Crystal  Symmetry  Functional  Result
CsKHgS2  Cmme  r²SCAN+SOC  r2SCAN gap with the coupling 2.58 eV
V4WRu  Cmmm  r2SCAN  states at the Fermi level 0.46 per eV per atom
ordered Cs1.5Rb0.5CoBr4  P-3m1  r²SCAN+U+rVV10 shifted to the HSE06 gap  onset of direct absorption at 1 per μm 4.35 eV; calculated onset above band gap 0.11 eV; onset of direct absorption at 10 per μm 4.60 eV; direct absorption at 589 nm 0.00 per μm; efficiency of an ideal solar cell 0.5 μm thick by direct absorption 0.0 %
Zr5Si  Cmmm  r2SCAN  volume 21.1 Å³/atom